[r2SCAN] Sc6Si5 (Ibam): permittivity at 633 nm (ε1) = 1.8, permittivity at 633 nm (ε2) = 22